{"compound": "Zn3Co2Sc3", "space_group": "P-62m", "system": "neutral Zn monovacancy (VZn), 24-atom supercell", "method": "HISS", "density of states N(E) averaged over approximately EF ± 0.4 eV [states/eV per atom]": 0.497}
{"compound": "Cu3Ni2Mg", "space_group": "C2/m", "system": "Co atom occupying a Cu lattice site (CoCu), 1 of 18 replaced", "method": "PBEsol", "density of states N(E) averaged over approximately EF ± 0.4 eV [states/eV per atom]": 0.720, "spin polarization P close to the Fermi level [%]": -12.74, "total magnetization of the cell [μ_B]": 1.899, "maximum local spin moment [μ_B]": 1.034}
{"compound": "CuNi2Te2S4", "space_group": "Cm", "method": "HISS+SOC", "remark": "doubtful: it includes the strain energy of another functional's geometry", "energy of mixing ΔE_mix (reference states: Ni2CuTe6 and Ni2CuS6, both in space group C2/m) [meV atom⁻¹]": 150.0}
{"compound": "Al5Ag4", "space_group": "I4/mmm", "method": "PET-OMat-S (machine-learned potential)", "remark": "without LO-TO splitting", "highest Γ-point phonon frequency [cm⁻¹]": 256}
{"compound": "CoPt4Ni4", "space_group": "I4/mmm", "system": "(100) surface, 4.0 Å film", "method": "PBEsol", "calculated band gap Eg [eV]": 0.00}
{"compound": "GaInSTe", "space_group": "R3m", "system": "free-standing 2D crystal, 2-layer stack", "method": "HSE06+D3", "calculated band gap Eg [eV]": 1.75}
{"compound": "NaBa3N", "space_group": "P63/mmc", "method": "rev-vdW-DF2", "density of states N(E) averaged over approximately EF ± 0.4 eV [states/eV per atom]": 0.813}
{"compound": "Mo2HfN3", "space_group": "P6_322", "method": "r2SCAN", "density of states N(E) averaged over approximately EF ± 0.4 eV [states/eV per atom]": 0.404}
{"compound": "Mo2WTaP4 (11-20) surface", "space_group": "P3m1", "system": "6.4 Å thin film", "method": "vdW-DF3-opt1", "WF [eV]": 4.69}
{"compound": "YPdBC", "system": "(100) film, about 9 Å thick (on the ordered crystal's own axes), with Rh for the outermost Pd", "method": "OFR2", "density of states N(E) averaged over approximately EF ± 0.2 eV [states/eV per atom]": 0.305}
{"compound": "Cu4Ag5", "space_group": "P-3m1", "method": "r2SCAN", "average volume per atom [Å^3/atom]": 14.9}
{"compound": "Ti5Ca3SbO12", "space_group": "Cm", "system": "intermediate pair", "method": "HSE06", "density of states N(E) averaged over approximately EF ± 0.4 eV [states/eV per atom]": 0.155}
{"compound": "Al5Co6Nb", "space_group": "Cmmm", "system": "neutral Nb-on-Al antisite (NbAl) (site 3 of 3), pure-element reservoirs, 36-atom supercell", "method": "SOGGA", "remark": "doubtful: it includes the strain energy of another functional's geometry", "defect formation enthalpy ΔHf [eV]": 0.88}
{"compound": "Pb3SSe2 (010) surface", "space_group": "P2_1/m", "system": "8.5 Å thin film", "method": "PET-OMAD-S (machine-learned potential)", "surface energy [J/m^2]": 0.34}
{"compound": "TaS2", "space_group": "R-3m", "system": "In atom occupying a Ta lattice site (InTa), 1 of 8 replaced", "method": "LDA", "density of states N(E) averaged over approximately EF ± 0.4 eV [states/eV per atom]": 0.424}
{"compound": "SnCaLi", "space_group": "P-6m2", "method": "PBEsol", "density of states N(E) averaged over approximately EF ± 0.2 eV [states/eV per atom]": 0.390}